Calculated properties

Task: estimate the r²SCAN+rVV10 result for the W adatom defect in free-standing monolayer MoS<sub>2</sub> (2H phase) (remark: the same atoms are lower as another defect; not checked against measurements).
Answer: defect formation energy in the neutral charge state, with the W chemical potential set by bcc W 5.91 eV

Task: estimate the DFT-HSE06 result for a single C-for-Se substitution in a freestanding 2H-WSe<sub>2</sub> monolayer strained in plane to ε<sub>xx</sub> = ε<sub>yy</sub> = +2% (remark: not checked against measurements).
Answer: formation energy when neutral (from graphite and solid Se) 3.39 eV

Q: What does rev-vdW-DF2 give for As_S in free-standing monolayer 2H-WS<sub>2</sub> (remark: not checked against measurements)?
A: The formation enthalpy of the neutral defect relative to solid As and α-S is 2.27 eV.